{"formula": "Ni substituting for Ti at the coincidence interface of C54 TiSi2(001) with two sheets of graphene", "case": "substituting on the most compressed Ti site, one solute atom per 0.59 nm², matched at 1:4 surface cells, rotated by 0.1°, graphene strained by -2.8% and -3.4%, with a the shortest axis and c the longest", "xc": "r2SCAN+rVV10", "remark": "not checked against measurements; an idealized interface, with no sites tried inside the graphene", "energy change on moving the solute from a substitutional site in bulk TiSi2 to the segregation site [eV]": -0.11}
{"formula": "pristine m-ZrO2(-111)", "case": "ordered monolayer of the sulfonic acid C10H5F17O3S (R-SO3H → RSO3* + H*, R = 1H,1H,2H,2H-perfluorodecyl, H* on a surface anion), 3.38 molecules per nm², 3 per cell", "xc": "optB88-vdW on rev-vdW-DF2 geometries", "remark": "not checked against measurements", "energy of reaction per attached molecule starting from the unfunctionalised substrate and the gas (negative if downhill) [eV]": -3.93}
{"formula": "solid Cu(C7H11N2)(C6H12) (C7H11N2 has SMILES CC([NH-])=CC1=NCCC1, C6H12 has SMILES C=CC(C)(C)C)", "case": "molecular crystal, space group P212121, 4 formula units per primitive cell", "xc": "PBE0-D4//rev-vdW-DF2", "remark": "the same calculation in rev-vdW-DF2 missed its lab check on differences between like compounds", "enthalpy of sublimation at 298 K [kJ mol⁻¹]": 98.0}
{"formula": "free-standing Hf0.5Zr0.5O2 slab (parent phase: monoclinic P21/c, orientation: (-111), cation layers: 6)", "case": "Hf and Zr in alternate planes, with 2 H2O taken up on each face per 44 Å² cell", "xc": "one-shot HSE06 on r2SCAN+rVV10 orbitals and geometries", "remark": "the same calculation in r2SCAN+rVV10 missed its lab check", "surface energy σ (mean of both faces, relative to the crystal and free H2O at 0 K) [J m⁻²]": 0.22, "mean H2O uptake energy per molecule, relative to the adsorbate-free film (negative if downhill) [eV]": -1.182}
{"formula": "unpassivated silicon (100) in the p(2×2) tilted-dimer structure", "case": "surface Si atom (bonded to 3 Si, and to Si of the adsorbate; 0.3 Å below the adsorbate-free surface's top heavy atom; one of 3 alike) beside the adsorbed product of the step SiCl3* → SiCl2* + Cl* (earlier: Si2Cl6 dissociates at its bond to SiCl3; SiCl3 = trichlorosilyl), coverage 0.85 per nm²", "xc": "PBEsol ΔSCF on r2SCAN+rVV10 geometries", "remark": "its lab check passed, but had no case like this; the product may have lower forms", "binding energy Eb of the silicon 2p3/2 level with respect to the vacuum level of the surface without adsorbates (calibrated to one measured line) [eV]": 104.62, "Si 2p3/2 BE shift from the substrate signal [eV]": 0.28}
{"formula": "zinc-blende BAs", "case": "Y_B, charge +2, Y relaxed off the site, no free-carrier scattering, 1e20 defects/cm³", "xc": "r2SCAN + T-matrix and Boltzmann transport", "remark": "this method missed its lab check on dopants that give free carriers; rough, as its electronic state depends on the k-points; sensitive to a small gap between the defect's levels", "lattice contribution to thermal conductivity at 300 K including boundary scattering with Lb = 20 nm [W m⁻¹ K⁻¹]": 14.8, "lattice contribution to thermal conductivity at 300 K including boundary scattering with Lb = 100 nm [W m⁻¹ K⁻¹]": 29.6, "lattice contribution to thermal conductivity at 300 K including boundary scattering with Lb = 1000 nm [W m⁻¹ K⁻¹]": 43.7}
{"formula": "galena (PbS)", "sg": "Fm-3m", "case": "Ge_S", "xc": "r2SCAN+rVV10", "Bader charge of the Ge atom in charge state -1 [e]": -0.74, "Bader charge of the Ge atom in charge state -2 [e]": -0.88}
{"formula": "bare (001) surface of monoclinic HfO2", "case": "Si atom (in C6H16NSi; bonded to 2 H and N, and to O of the surface) of reacted SiH3(NiPr2) (split into C6H16NSi (on Hf and O) and H (on Hf)), coverage 0.95 per nm²", "xc": "HSE06 ΔSCF on r2SCAN+rVV10 geometries", "remark": "not checked against measurements; the surface is metastable, as it has a lower form; other products may be lower", "Si 2p3/2 binding energy shift relative to Si bonded to 3 H and N in gas-phase SiH3(NiPr2) [eV]": 0.82}
{"formula": "β-Si3N4", "case": "Mg_Si–Si_N complex, on the N site with 3 Si neighbours at a mean 1.74 Å, net spin 1 μB at charge +2 and 0 μB at charge +1, in a metastable form at charge +1", "xc": "DD-r2SCAN", "remark": "it has rearranged away from the named sites; a lower electronic state was found; such values missed their lab check", "energy released on relaxing charge state +2 from the equilibrium geometry of charge state +1 to its own [eV]": 0.98, "Huang–Rhys factor in charge state +2, starting from the geometry of charge state +1": 27, "effective vibrational quantum ħΩ at charge +2 along the generalized coordinate Q between charge states +2 and +1 [meV]": 31, "energy released on relaxing charge state +1 from the equilibrium geometry of charge state +2 to its own [eV]": 0.94, "Huang–Rhys factor in charge state +1, starting from the geometry of charge state +2": 21, "effective vibrational quantum ħΩ at charge +1 along the generalized coordinate Q between charge states +2 and +1 [meV]": 37}
{"formula": "low-density a-InGaZnO4 model with ρ = 5.24 g·cm⁻³", "case": "O atom (neighbours Zn at 1.84 Å (which has 3 O), Ga at 1.85 Å (4 O), Zn at 1.89 Å (3 O); 2.8 Å from the defect) at an O vacancy (charge +2; the missing O was bonded to 1 In and 3 Zn; nearest metals In at 2.2 Å, Zn at 2.3 Å, Zn at 2.4 Å, Zn at 2.5 Å and Ga at 3.6 Å)", "xc": "LAK with a full core hole on r2SCAN geometries", "remark": "such values missed their lab check; a learned potential made the glass; includes a lasting rearrangement of the glass", "change in oxygen K-edge X-ray absorption onset energy from that of the same atom without the defect [eV]": -0.04, "O K-edge absorption centroid shift relative to the same atom without the defect [eV]": 0.06}
{"formula": "perovskite polymorph of KNbO3", "case": "(111) film at -2% biaxial strain, space group R3m, pseudocubic axes a ≤ b ≤ c, single domain at 0 K and fixed strain", "xc": "PBEsol", "remark": "the same calculation in r2SCAN+rVV10 missed its lab check; the cell is polar, so this may be a frozen ferroelectric's response; r2SCAN+rVV10 missed a lab check of how strain shifts anatase's soft mode", "induced out-of-plane polarisation at a field of 1 MV/cm, in the softer sense [μC/cm2]": 4.16, "energy-storage density W at 1 MV/cm normal to the film in the softer sense [J/cm³]": 2.17}
{"formula": "ZnSe (F-43m) at a substitutional Al doping level of 3.4×10²⁰ cm⁻³ (Zn-site dopant fraction x = 1.56%)", "case": "periodic array of neutral dopants, at the undoped r2SCAN lattice, no spin-orbit coupling", "xc": "TASK on r2SCAN geometries", "remark": "the same calculation in HSE06 missed its lab check", "calculated bandgap shift upon doping, measured between the host-like band edges [eV]": -0.023}